Calculated properties

Mn2Co3Tl (Cmmm), on the lattice of Mn2Co3Al by HISS => magnetic moment per atom 2.27 μB per atom
BaMo2O4 (Imma) by DFT (r2SCAN) => magnetic moment per atom 0.00 μB per atom
EuNi2Si2 (I4/mmm) by DFT-PBEsol => magnetic moment per atom 0.00 μB per atom
La2MnFeO6 (R-3) by HISS => magnetic moment per atom 0.70 μB per atom
CoGa2Se4 (I-42m), +1.5% biaxial strain in the (001) plane, other dimensions held by r²SCAN+rVV10 => magnetic moment per atom 0.00 μB per atom
Ti3Co2Cu (P4/mmm) by DFT (r2SCAN) => magnetic moment per atom 0.18 μB per atom
MnFe2Ge3 (Cmmm) by DFT (r2SCAN) => magnetic moment per atom 1.07 μB per atom
Cs2KMoBr3F3 (Fmm2) by DFT (r2SCAN) => magnetic moment per atom 0.30 μB per atom
GdRbS2 (R-3m) by DFT (LDA) => magnetic moment per atom 1.75 μB per atom
Gd2Co2SiGe5 (Amm2) by HISS => magnetic moment per atom 1.39 μB per atom
TaNiCo4 (F-43m) by r²SCAN+rVV10 => magnetic moment per atom 1.03 μB per atom
YTi5Al4 (P4/mmm), on the lattice of YSc5Al4 by BEEF-vdW => magnetic moment per atom 0.35 μB per atom